Formula  Space group  System  Method  Density of states N(E) averaged over approximately E$_{F}$ ± 0.4 eV [states/eV per atom]  E$_{strain}$ [meV atom⁻¹]  Average in-plane stress (σ$_{xx}$ + σ$_{yy}$)/2 (tensile > 0) [GPa]
La$_{3}$Y$_{3}$InGa$_{2}$Ge$_{3}$  C2, No. 5  biaxial ε$_{∥}$ = -1.5%, (001) plane  HISS  0.534  5.948  -2.516